| Crystal | Space group | Theory | Mean distance from the In site to its 5 nearest neighbours [Å] |
|---|---|---|---|
| Y3Sc2InN6 | Cm | r²SCAN | 2.352 |